Simulation summary

compound	symmetry	functional	formation energy [eV/atom]
intermetallic Fe<sub>2</sub>Co<sub>3</sub>Ni<sub>3</sub>	P4mm, No. 99	GGA-PBEsol	-0.04